First-principles data

| crystal | space group | system | method | remark | result |
|---|---|---|---|---|---|
| rhombohedral Y2IrNi3 | R-3m | neutral V(Ir) center, 24 atoms/cell | LDA | - | D(E) averaged from about 0.4 eV below to about 0.4 eV above E_F 0.809 states/eV per atom |
| wurtz-stannite Ag2CdSiS4 | - | Bi(Si) center, 1/4 substitution | r²SCAN+D3(BJ)-ATM | - | substitutional energy 2.77 eV |
| tetragonal LaAuN(100) | P4/nmm | 9.1 Å thick film | HSE06 | - | calculated bandgap energy 0.00 eV |
| CsCaHF2 | P4/mmm | Bi substituting for Ca, 1 in 6 | r²SCAN0 | doubtful | calculated largest eigenvalue gap in the neighborhood of the Fermi level 2.828 eV |
| orthorhombic Mg2ScSn3(010) | Cmmm | 7.1 Å thick film | PBEsol | - | D(E) averaged from about 0.2 eV below to about 0.2 eV above E_F 0.465 states/eV per atom |
| monoclinic Zr2Pt2Ga(010) | C2/c | 11.2 Å thick film | PBEsol | - | specific surface energy 1.91 J/m^2 |
| Ba2AuInO4 | P4/mmm | Cd substituting for In, 1 in 4 | mBEEF | doubtful: it includes the strain energy of another functional's geometry | substitutional energy 2.65 eV |
| FeAl3Si2 | I4cm | Mn substituting for Fe, 1 in 4 | optB88-vdW | doubtful: it includes the strain energy of another functional's geometry | substitutional energy 0.25 eV |
| Fe4Zn3 | - | (001) surface slab, ~10 Å slab cut parallel to {100} of the cubic parent structure, with Hg occupying the outermost Zn sites | PBEsol+SOC | - | electron work function 4.49 eV |
| AlGa3Se2S2Te2 | P1 | - | HSE06 | - | average volume per atom 27.6 Å3/atom |
| CoNi2Al2 | - | (001) film, about 7 Å thick (on the ordered crystal's own axes), with Pt for the outermost Ni | PBEsol+SOC | - | D(E) averaged from about 0.2 eV below to about 0.2 eV above E_F 0.398 states/eV per atom |
| orthorhombic NbPdSi | Pnma | Co(Pd) center, 1/8 substitution | r2SCAN | - | D(E) averaged from about 0.4 eV below to about 0.4 eV above E_F 0.538 states/eV per atom |
| rhombohedral KRhTe2 | R-3m | Pt(Rh) center, 1/7 substitution | HSE06 | doubtful: it includes the strain energy of another functional's geometry | substitutional energy 1.10 eV |
| trigonal ScIn2N3 | P-3m1 | - | PBEsol | - | calculated bandgap energy 1.20 eV |
| C40 chromium disilicide | - | Mg(Si) center, 1/18 substitution | r2SCAN | - | calculated energy separation between the highest filled and lowest empty states 0.000 eV |
| rhombohedral CdRhF6 | R-3 | neutral Rh(i) center, 32 atoms per supercell, pure elements as reference | r2SCAN | - | formation energy -0.74 eV |